[DFT-LDA] monoclinic CoPt7Ni6 in C2/m, monoclinic, uniaxial strain ∥ [001]: +1%: a-axis length = 8.015 Å, unit-cell edge length b = 3.747 Å, cell parameter along the c axis = 11.96 Å, calculated density = 16.73 g/cm³, mean nearest-neighbor separation = 2.572 Å, shortest center-to-vertex distance in the Ni coordination polyhedron = 2.569 Å
[r²SCAN] cubic TiGe in F-43m, cubic: calculated density = 4.054 g/cm³, mean nearest-neighbor separation = 2.521 Å, a-axis length = 5.823 Å, ⟨d_NN⟩ (Ti site, 4-fold coordination) = 2.521 Å; vs experimental value: TiGe (orthorhombic, Pmm2): density = 5.86 g/cm³
[WC] hexagonal InScO3 in P63/mmc, hexagonal, +1% equibiaxial strain in (0001), other strain components zero: theoretical energy gap = 2.14 eV
[PBE+D3(BJ)] hexagonal VSeS in P-6m2, hexagonal: calculated density = 5.017 g/cm³, mean nearest-neighbor separation = 2.396 Å, a-axis length = 3.211 Å, cell parameter along the c axis = 24.02 Å, ⟨d_NN⟩ (V site, 6-fold coordination) = 2.409 Å
[revTPSS] tetragonal InBN2 in P-4m2, tetragonal, uniaxial strain ∥ [110]: +1.5% (remark: without LO-TO splitting): ω_max(Γ) = 866 cm⁻¹
[GGA-PBE] BaNaAgSnSe4 in C2, at 2 GPa: lowest ω_opt(Γ) (< 0 if imaginary) = 29.33 cm⁻¹
[r²SCAN] trigonal In3NSb2 in P3m1, trigonal: average volume per atom = 28.1 Å³/atom
[MACE-MPA-0 (machine-learned potential)] trigonal Pb6S5Te in P3m1, trigonal: E_f = -0.42 eV per atom
[GGA-PBEsol] monoclinic Ag2PdSn in Pm, monoclinic, biaxially strained by -1% in the (100) plane: DOS near E_F (about ±0.2 eV) = 0.352 states/eV per atom, E_strain = 1.639 meV atom⁻¹, average in-plane stress (tensile positive) = -1.620 GPa
[optB86b-vdW] trigonal ordered In0.5Al0.5N in P3m1, trigonal: m_h* (harmonic average over directions) = 0.403 m0
[GFN1-xTB (tight binding)] trigonal GaAl2P3 in P3m1, trigonal, biaxially strained by -0.8% in the (0001) plane: E_strain = 1.211 meV atom⁻¹, average in-plane stress (tensile positive) = -1.164 GPa
[HSE06@PBE] orthorhombic Ga2Al2SbAs3 in Fmm2, orthorhombic, strained +3.6% in shear between [001] and [010]: theoretical E_g^dir = 1.247 eV
[bond-order (force field)] trigonal Cd3Se2Te in P3m1, trigonal, biaxially strained by +1% in the (0001) plane (remark: without LO-TO splitting): ω_max(Γ) = 216 cm⁻¹
[GGA-PBEsol] orthorhombic CuGaSiO4 in I212121, orthorhombic, P = 3 GPa: average volume per atom = 11.0 Å³/atom
[MACE-MPA-0 (machine-learned potential)] tetragonal Th2Cu in I4/mcm, tetragonal, in the unit cell of Th2Au (remark: without LO-TO splitting): ω_max(Γ) = 130 cm⁻¹
[GGA-PBE] Sn3S4Se2, nanosheet, in the unit cell of Mo3S4Se2 (remark: doubtful): DOS near E_F (about ±0.2 eV) = 0.377 states/eV per atom
[rev-vdW-DF2] hexagonal B2NAs in P-6m2, hexagonal: average volume per atom = 13.5 Å³/atom
[mBJ] orthorhombic Na4Mg2SeS3 in Fmm2, orthorhombic: theoretical E_g^dir = 4.651 eV
[GGA-PBEsol] tetragonal InGa2AlAs4 in P-4m2, tetragonal, uniaxial strain ∥ [100]: -3.6% (remark: doubtful: the gap is so narrow that the bands may be inverted): m_h* (harmonic average over directions) = 0.060 m0
[GGA-PBEsol] trigonal HfGeSi2O8 in P3m1, trigonal: conduction-band effective mass = 0.64 m0
[GGA-PBE] Cu2GaAlO4 in P-3m1: average volume per atom = 10.8 Å³/atom
[PET-MAD-S 1.6 (machine-learned potential)] rhombohedral PdSnSb2 in R3m, rhombohedral, strained +1.5% in shear between [11-20] and [1-100]: E_strain = 0.189 meV atom⁻¹, shearing stress = 0.148 GPa
[GGA-PBEsol] tetragonal PbAl2SnO6 in P4/mmm, tetragonal, P = 1.5 GPa (remark: doubtful): DOS near E_F (about ±0.2 eV) = 0.194 states/eV per atom
[r2SCAN+rVV10] orthorhombic Ru3Ni in Cmc21, orthorhombic, uniaxial strain ∥ [001]: -3%: DOS near E_F (about ±0.2 eV) = 1.010 states/eV per atom